transition-state theory on r²SCAN+rVV10 gives tetraisopropoxohafnium adsorbed on a full inhibitor layer of bis(dimethylamino)dimethylsilane (bound by SiMe2(NMe2)2 + H* → SiC4H12N* + C2H7N; 2.1 per nm²), less one molecule per cell, on amorphous SiO2 film surface with an areal OH density of 4.1/nm² (1.45 nm² cell, gas at 10 Pa) (remark: not checked against measurements; crowded by its periodic images; one patch of a glass that a learned potential made; the reference layer relaxed to a lower form; the slab has a lower form; with estimated vibrations) a log10 of the equilibrium fractional coverage by the intact molecule, ignoring reactions (250 °C) of -6.0.